DFT results

Formula, Space group, System, Theory, Remark, Result
silicon (100)-(2×1) with a single hydrogen on each dimer atom, -, "etch step (*Si)SiF3 → *SiF + SiF2(g) (SiF2 leaving; once the site has reacted with 2 HF), 1.18 nm² cell", transition-state theory on ωB97M-V//r²SCAN+rVV10 with a CCSD(T) cluster correction, r2SCAN+rVV10 missed its lab check on barriers, log10 of the rate constant of crossing the barrier in s⁻¹ (25 °C) -25.7; log10 of the rate constant of crossing the barrier in s⁻¹ (250 °C) -8.8; log10 of the rate constant of crossing the barrier in s⁻¹ (600 °C) 0.1
a-SiO2 (4.1 OH/nm²), -, "surface Si atom (bonded to 3 O, and to Si of the adsorbate; 1.5 Å below the adsorbate-free surface's top heavy atom) beside reacted SiF2 (inserted into a surface Si-O bond), coverage 0.69 per nm²", HSE06 ΔSCF on r²SCAN+rVV10 geometries, "its lab check passed, but had no case like this; one small patch, and a learned potential made the glass; the surface is metastable, as it has a lower form; other products may be lower", "core-level Si 2p3/2 binding energy (from the vacuum level of the adsorbate-free surface, calibrated to one measured line) 108.08 eV; core-level Si 2p3/2 binding-energy shift (relative to the substrate's own line) -0.84 eV"
hexagonal SiC (silicon carbide), P6_3mc, "Si vacancy at the Si-core 90° Shockley partial in the basal plane, 4H polytype, Burgers vector 1/3⟨1-100⟩, line along ⟨11-20⟩, glide plane (0001), core structure: glide set, with the single-period reconstruction, one defect per 12.3 Å of line", HSE06 on r²SCAN geometries, the same calculation in r2SCAN missed its lab check in Si; may include the metastable core's own relaxation; a neighbour fills the vacancy at the core or in the bulk, "binding energy to the dislocation (positive if they attract, charge +1) 3.81 eV; binding energy to the dislocation (positive if they attract, charge +2) 3.63 eV; binding energy to the dislocation (positive if they attract, charge -1) 4.04 eV"
clean Y2O3(111) slab with the bixbyite structure, -, "top Y atom (originally bonded to 5 O) carrying 1 acac (the surface has 1 H on its O atoms), 1.94 nm² cell", r²SCAN+rVV10, a state may be metastable, Bader charge of the Y atom 2.21 e; total Bader charge of the ligands -0.88 e; outward displacement of the Y atom 0.02 Å; length of the Y atom's shortest bond to the surface 2.19 Å; number of the Y atom's remaining bonds to the surface 5
"GaN (wurtzite), Y content 25% of cation sites", -, "stress-free, one quasi-random Ga36Y12N48 cell", HSE06 on r²SCAN+rVV10 geometries, this method missed its lab check, computed band gap (counting any defect levels) 3.1 eV
rhombohedral ZnInGaO4 (indium gallium zinc oxide), R3m, In-site vanadium, DD-RSH-CAM, -, "distance from the V atom to its nearest neighbour, O (charge +2) 1.71 Å; displacement of the V atom from the lattice site (charge +2) 0.28 Å; distance from the V atom to its nearest neighbour, O (charge +1) 1.91 Å; displacement of the V atom from the lattice site (charge +1) 0.03 Å; distance from the V atom to its nearest neighbour, O (charge 0) 2.07 Å; displacement of the V atom from the lattice site (charge 0) 0.01 Å"
Mo(110)-(2×1) with 0.5 ML of O in threefold hollow sites, -, "surface Mo atom (bonded to O and 10 Mo, and to C of the adsorbate; 1.1 Å below the adsorbate-free surface's top heavy atom; one of 2 alike) beside reacted AlMe2(OiPr) (split into C4H10AlO (on Mo and O) and CH3 (on Mo)), coverage 0.89 per nm²", r²SCAN on r²SCAN+rVV10 geometries, other products may be lower, "Bader charge of Mo (ground state) 0.39 e; Bader charge of Mo (with the core hole, counting its charge) -0.04 e"
the gas-phase dissociative electron attachment e⁻ + HfCl3(OSiH3) → HfCl3 + SiH3O⁻, -, -, B2GP-PLYP-D3(BJ)//ωB97X-D3(BJ), not checked against measurements, thermochemical threshold energy at 0 K 3.04 eV
amorphous In-Zn oxide (In:Zn = 1:2), -, "Zn atom (bonded to 5 O; 3.71 Å from the defect) at an O vacancy holding two H (charge +2; as one H on metal and a hydroxyl; the missing O was bonded to 2 In and 2 Zn; nearest metals Zn at 1.9 Å, In at 2.0 Å, In at 2.3 Å, Zn at 3.0 Å and Zn at 3.5 Å)", HSE06 on r²SCAN geometries, such values missed their lab check; a learned potential made the glass, quadrupole coupling C_Q of ⁶⁷Zn 19.1 MHz
loss of one I ligand from Al(CH3CH(CH3)O)I2* to form Al(CH3CH(CH3)O)I* + I* on γ-TiAl(110) (Al-terminated), -, -, RPBE//rev-vdW-DF2, -, activation barrier from the adsorbed reactant 0.08 eV; energy of the transition state relative to the gas-phase reactant -1.43 eV
monolayer InSe on a polar monolayer of α-In2Se3-type Ga2Te3, -, "1×1 on 1×1 cells, the polar layer strained to fit, the polar layer's dipole away from InSe, which lies on its sixfold side", rev-vdW-DF2, "not checked against measurements; rough, as the gap is nearly or fully closed", valence band maximum relative to the vacuum above -5.112 eV; conduction band minimum relative to the vacuum above -5.104 eV
the gas-phase dissociative ionization e⁻ + Zn(EtCp)2 → Zn(EtCp)⁺ + EtCp + 2 e⁻, -, -, ωB97M-V//ωB97X-D3(BJ), not checked against measurements, thermochemical threshold energy at 0 K 9.83 eV